At the r2SCAN meta-GGA level, an O atom (neighbours Zn at 1.91 Å (which has 3 O), In at 2.11 Å (6 O), Zn at 2.13 Å (4 O), Zn at 2.18 Å (4 O); 2.73 Å from the defect) at an O vacancy (charge +2; the missing O was bonded to 4 Zn; nearest metals Zn at 1.5 Å, Zn at 1.9 Å, Zn at 2.8 Å, Zn at 2.9 Å and Zn at 3.0 Å) in amorphous In-Zn oxide (In:Zn = 1:3) (remark: such values missed their lab check; a learned potential made the glass; includes a lasting rearrangement of the glass) shows a C_Q(¹⁷O) of -1.77 MHz and an EFG asymmetry parameter η of 0.81. According to r2SCAN meta-GGA, an O atom (bonded to 3 In and 1 Zn at 2.02 to 2.35 Å) in amorphous In-Ga-Zn oxide (In:Ga:Zn = 3:1:1) (defect-free, quenched sample 6) (remark: such values missed their lab check; a learned potential made the glass) has a C_Q(¹⁷O) of 1.76 MHz and an EFG asymmetry parameter η of 0.85. At the HSE06 on r2SCAN geometries level, an O atom (bonded to 2 In and 1 Zn at 1.92 to 2.20 Å) in amorphous In-Zn oxide (In:Zn = 5:1) (defect-free, quenched sample 3) (remark: such values missed their lab check; a learned potential made the glass) shows a C_Q(¹⁷O) of 3.17 MHz. At the HSE06 on r2SCAN geometries level, an O atom (bonded to 1 Ga and 2 Zn; 3.43 Å from the defect) at interstitial H (charge -1; as H on metal; nearest metals Zn at 1.7 Å, Ga at 1.8 Å, Ga at 2.7 Å, Zn at 2.8 Å and Zn at 3.0 Å) in a-Ga-Zn-O (cation ratio Ga:Zn = 1:2) (remark: such values missed their lab check; a learned potential made the glass; usually not the lowest form at this charge; includes a lasting rearrangement of the glass; the sign means little, as η is near 1) shows a C_Q(¹⁷O) of 2.94 MHz. According to r2SCAN meta-GGA, an O atom (bonded to 1 In, 2 Ga and 1 Zn at 1.84 to 2.29 Å) in a-In–Ga–Zn–O with cation ratio In:Ga:Zn = 2:3:1 (defect-free, melt-quenched sample 8) (remark: such values missed their lab check; a learned potential made the glass) has a C_Q(¹⁷O) of 3.33 MHz and an EFG asymmetry parameter η of 0.51. According to LAK on r2SCAN geometries, an O atom (bonded to 2 Ga and 1 Zn; 2.28 Å from the defect) at an O vacancy with one H 2.2 Å away (charge -1; as H on metal; the missing O was bonded to 1 Ga and 3 Zn; the metals nearest to the vacant site are Zn at 1.5 Å, Zn at 1.9 Å, Zn at 2.1 Å, Ga at 2.3 Å and Ga at 3.4 Å) in amorphous Ga-Zn oxide (Ga:Zn = 1:1) (remark: such values missed their lab check; a learned potential made the glass; the structure isn't a minimum in HSE06; metals trap two of the electrons) has a C_Q(¹⁷O) of 4.34 MHz. According to HSE06 on r2SCAN geometries, an O atom (bonded to 1 Ga and 4 Zn at 1.85 to 2.41 Å) in a-In–Ga–Zn–O with cation ratio In:Ga:Zn = 2:1:3 (defect-free, melt-quenched sample 4) (remark: such values missed their lab check; a learned potential made the glass) has a C_Q(¹⁷O) of -1.62 MHz. At the LAK on r2SCAN geometries level, an O atom (bonded to 2 In and 1 Ga; 2.69 Å from the defect) at interstitial H (charge -1; as H on metal; nearest metals In at 1.8 Å, In at 3.0 Å, Ga at 3.1 Å, Ga at 3.2 Å and Ga at 3.2 Å) in a-In–Ga–Zn–O with cation ratio In:Ga:Zn = 1:4:1 (remark: such values missed their lab check; a learned potential made the glass; usually not the lowest form at this charge; includes a lasting rearrangement of the glass) shows a C_Q(¹⁷O) of 4.88 MHz. According to r2SCAN meta-GGA, an O atom (bonded to 2 In and 1 Ga at 1.86 to 2.19 Å) in amorphous In-Ga oxide (In:Ga = 1:1) (defect-free, quenched sample 6) (remark: such values missed their lab check; a learned potential made the glass) has a C_Q(¹⁷O) of 3.88 MHz and an EFG asymmetry parameter η of 0.22. According to r2SCAN meta-GGA, an O atom (bonded to 1 In, 1 Ga and 1 Zn; 2.51 Å from the defect) at interstitial H (charge +1; as a hydroxyl; nearest metals Zn at 2.4 Å, Zn at 2.5 Å, Zn at 2.7 Å, Zn at 2.8 Å and Ga at 3.1 Å) in a-In–Ga–Zn–O with cation ratio In:Ga:Zn = 3:1:2 (remark: such values missed their lab check; a learned potential made the glass) has a C_Q(¹⁷O) of 4.84 MHz and an EFG asymmetry parameter η of 0.14. According to HSE06 on r2SCAN geometries, an O atom (bonded to 3 In and 1 Ga at 1.95 to 2.24 Å) in a-In-Ga-O (cation ratio In:Ga = 3:1) (defect-free, melt-quenched sample 7) (remark: such values missed their lab check; a learned potential made the glass) has a C_Q(¹⁷O) of 2.26 MHz. According to LAK on r2SCAN geometries, an O atom (bonded to 2 In and 2 Ga; 3.42 Å from the defect) at interstitial H (charge -1; as a hydroxyl; nearest metals Ga at 2.3 Å, Ga at 2.5 Å, In at 2.5 Å, Ga at 2.9 Å and In at 3.0 Å) in a-In-Ga-O (cation ratio In:Ga = 1:2) (remark: such values missed their lab check; a learned potential made the glass; metals trap two of the electrons, and in HSE06 such forms are almost never as stable as charge +1; includes a lasting rearrangement of the glass) has a C_Q(¹⁷O) of 1.56 MHz. According to LAK on r2SCAN geometries, an O atom (bonded to 2 In and 2 Zn; 3.57 Å from the defect) at interstitial H (charge -1; as H on metal; nearest metals Zn at 1.6 Å, Zn at 2.4 Å, In at 2.7 Å, In at 3.3 Å and In at 3.4 Å) in a-In-Zn-O (cation ratio In:Zn = 2:1) (remark: such values missed their lab check; a learned potential made the glass; usually not the lowest form at this charge) has a C_Q(¹⁷O) of -1.65 MHz. At the r2SCAN meta-GGA level, an O atom (bonded to 3 Ga; 3.68 Å from the defect) (the lower in coupling of 2 such) at an O vacancy holding two H (charge 0; as two H on metals; the missing O was bonded to 3 Ga; nearest metals Ga at 1.9 Å, Ga at 2.2 Å, Ga at 2.6 Å, Ga at 2.7 Å and Ga at 2.9 Å) in glassy Ga2O3 (remark: such values missed their lab check; a learned potential made the glass) shows a C_Q(¹⁷O) of 5.76 MHz and an EFG asymmetry parameter η of 0.56. According to HSE06 on r2SCAN geometries, an O atom (bonded to 3 In and 1 Zn; 3.23 Å from the defect) at an O vacancy holding one H (charge -1; as H on metal; the missing O was bonded to 3 In; nearest metals In at 2.0 Å, In at 2.1 Å, In at 2.3 Å, In at 3.1 Å and In at 3.3 Å) in a-In–Ga–Zn–O with cation ratio In:Ga:Zn = 4:1:1 (remark: such values missed their lab check; a learned potential made the glass; metals trap two of the electrons, and in HSE06 such forms are almost never as stable as charge +1; includes a lasting rearrangement of the glass) has a C_Q(¹⁷O) of -2.52 MHz. At the HSE06 on r2SCAN geometries level, an O atom (bonded to 2 In, 1 Ga and 1 Zn; 3.37 Å from the defect) at an O vacancy (charge +2; the missing O was bonded to 2 Ga; nearest metals Ga at 1.6 Å, Ga at 2.7 Å, Zn at 2.8 Å, Ga at 3.1 Å and In at 3.5 Å) in amorphous In-Ga-Zn oxide (In:Ga:Zn = 1:3:2) (remark: such values missed their lab check; a learned potential made the glass; includes a lasting rearrangement of the glass) shows a C_Q(¹⁷O) of -4.01 MHz. At the LAK on r2SCAN geometries level, an O atom (bonded to 1 Ga and 3 Zn; 3.12 Å from the defect) at an O vacancy holding one H (charge +1; as H on metal; the missing O was bonded to 1 Ga and 3 Zn; nearest metals Zn at 1.7 Å, Zn at 2.1 Å, Zn at 2.2 Å, Ga at 3.0 Å and Zn at 3.4 Å) in a-Ga-Zn-O (cation ratio Ga:Zn = 1:5) (remark: such values missed their lab check; a learned potential made the glass; the sign means little, as η is near 1) shows a C_Q(¹⁷O) of -0.83 MHz. According to HSE06 on r2SCAN geometries, an O atom (bonded to 2 In and 2 Zn; 2.87 Å from the defect) at an O vacancy with two H 4.1 and 4.2 Å away (charge 0; as two H on metals; the missing O was bonded to 4 In; the metals nearest to the vacant site are In at 2.3 Å, In at 2.6 Å, In at 2.6 Å, In at 2.8 Å and Zn at 3.0 Å) in amorphous In-Zn oxide (In:Zn = 1:2) (remark: such values missed their lab check; a learned potential made the glass; the sign means little, as η is near 1) has a C_Q(¹⁷O) of -2.75 MHz. At the r2SCAN meta-GGA level, an O atom (bonded to 1 In and 2 Ga at 1.84 to 2.08 Å) in a-In-Ga-O (cation ratio In:Ga = 1:5) (defect-free, melt-quenched sample 3) (remark: such values missed their lab check; a learned potential made the glass) shows a C_Q(¹⁷O) of 4.47 MHz and an EFG asymmetry parameter η of 0.30. According to r2SCAN meta-GGA, an O atom (bonded to 2 In and 1 Zn; 3.19 Å from the defect) at interstitial H (charge -1; as a hydroxyl; nearest metals Zn at 2.6 Å, Zn at 2.7 Å, In at 3.0 Å, Ga at 3.5 Å and In at 3.8 Å) in amorphous InGaZnO4 of low density (4.75 g/cm³) (remark: such values missed their lab check; a learned potential made the glass; the structure isn't a minimum in HSE06; metals trap two of the electrons, and in HSE06 such forms are almost never as stable as charge +1; includes a lasting rearrangement of the glass) has a C_Q(¹⁷O) of 4.75 MHz and an EFG asymmetry parameter η of 0.85. At the LAK on r2SCAN geometries level, an O atom (neighbours Ga at 1.77 Å (which has 4 O), Ga at 1.91 Å (4 O), Zn at 2.07 Å (4 O); 2.45 Å from the defect) at interstitial H (charge -1; as H on metal; nearest metals Zn at 1.7 Å, Ga at 1.7 Å, Zn at 2.5 Å, Zn at 2.9 Å and Zn at 3.1 Å) in a-In–Ga–Zn–O with cation ratio In:Ga:Zn = 1:3:6 (remark: such values missed their lab check; a learned potential made the glass; usually not the lowest form at this charge; the sign means little, as η is near 1) shows a C_Q(¹⁷O) of -3.99 MHz and an EFG asymmetry parameter η of 0.87. At the r2SCAN meta-GGA level, an O atom (bonded to 2 Ga and 2 Zn at 1.88 to 2.23 Å) in a-In–Ga–Zn–O with cation ratio In:Ga:Zn = 1:2:1 (defect-free, melt-quenched sample 6) (remark: such values missed their lab check; a learned potential made the glass) shows a C_Q(¹⁷O) of 3.91 MHz and an EFG asymmetry parameter η of 0.28. According to HSE06 on r2SCAN geometries, an O atom (bonded to 1 In, 1 Ga and 1 Zn; 3.48 Å from the defect) at an O vacancy holding one H (charge -1; as H on metal; the missing O was bonded to 2 Ga and 1 Zn; nearest metals Ga at 1.5 Å, Ga at 1.7 Å, Zn at 2.1 Å, Zn at 3.2 Å and Zn at 3.4 Å) in a-In–Ga–Zn–O with cation ratio In:Ga:Zn = 1:1:2 (remark: such values missed their lab check; a learned potential made the glass; metals trap two of the electrons, and in HSE06 such forms are almost never as stable as charge +1) has a C_Q(¹⁷O) of 4.78 MHz. At the r2SCAN meta-GGA level, an O atom (bonded to 2 In and 2 Zn at 1.97 to 2.27 Å) in a-In–Ga–Zn–O with cation ratio In:Ga:Zn = 5:1:3 (defect-free, melt-quenched sample 6) (remark: such values missed their lab check; a learned potential made the glass) shows a C_Q(¹⁷O) of 2.36 MHz and an EFG asymmetry parameter η of 0.43.